r2SCAN+rVV10 gives pyridine adsorbed on fluorinated monoclinic HfO2(-111), with 18.3 F per nm² (non-dissociative adsorption, θ = 0.76 nm⁻²) (remark: the surface is metastable, as it has a lower form; a bond of the surface opens) a shortest N-Hf bond length between adsorbate and surface of 2.40 angstrom and a largest Δd(C-N) on adsorption of 0.011 angstrom.
rev-vdW-DF2 gives one copper atom incorporated on the tungsten sublattice of tetragonal WSi2 at 3.1 Å below the silicon-terminated (112) face a h_Cu above the clean-surface top atomic plane of -3.36 angstrom, a displacement Δr of Cu from its nominal lattice site of 0.22 angstrom, a Cu–Si nearest-neighbour distance of 2.45 angstrom, a Bader net atomic charge Q(Cu) of -0.10 e and a largest atomic displacement in the host lattice of 0.32 angstrom.
r2SCAN predicts that the As_O defect in beta-gallium oxide (3-coordinate O site, mean O–Ga bond length 1.87 Å, spin-only moments 1 μB (charge +2) and 0 μB (charge +1), charge +2 in a higher-lying local minimum) (remark: one charge is never the lowest (negative U)) has a ΔQ in the one-dimensional configuration coordinate diagram (+2/+1) of 2.63 amu^½ Å and a maximum displacement of any atom between the q = +2 and q = +1 geometries of 0.15 angstrom.
r2SCAN+rVV10 predicts that a Si atom (in SiH3; bonded to 3 H, and to Cl of the surface) of reacted Si2H6 (split into ClH3Si (with Cl from the slab, with no bond to the surface) and SiH3 (on Si)) on Cl/Si(100)-(2×1) (1 ML, one Cl per dimer atom) (surface coverage 0.85 nm⁻²) (remark: other products may be lower) has a r(Si-H) of 1.48 angstrom, an adsorbate–substrate bond distance d(Si–Cl) of 2.05 angstrom and a height z (z = 0 at the top heavy atom of the adsorbate-free surface) of 2.6 angstrom.